First-principles data

K3BiS3 (space group P213) / r2SCAN+rVV10 (remark: without LO-TO splitting) / maximum zone-center phonon frequency (no LO-TO splitting): 317 cm⁻¹
LiVO2 (space group C2/m) / HSE06 / high-frequency relative permittivity: 4.41 / optical index n: 2.10 / optical anisotropy Δn: 0.471 / normal-incidence reflectance below the band gap: 0.126 / αe: 4.54 Å³ per formula unit